DFT results

Formula	Symmetry	Functional	Electron effective mass [electron masses]
triclinic CuZn4(TeO3)4Cl2	P-1	DFT (r2SCAN)	32.00
trigonal CsNaB2Cl8	P-3	r2SCAN+rVV10	1.50
Ga2TaSbO8	Cmmm	DFT (r2SCAN)	0.67
triclinic AlPS4	P-1	r2SCAN+rVV10	1.20